Calculations on CO on Si-terminated t-MoSi2(112) (supercell area of 1.24 nm²) with rev-vdW-DF2 (remark: not checked against measurements; the surface itself rearranges) yield a ΔE_ads per adsorbate (mean, 6.5 nm^-2, negative = exothermic) of -0.72 eV, a ΔE_ads per adsorbate (mean, 8.1 nm^-2, negative = exothermic) of -0.71 eV and a ΔE_ads per adsorbate (mean, 9.7 nm^-2, negative = exothermic) of -0.67 eV.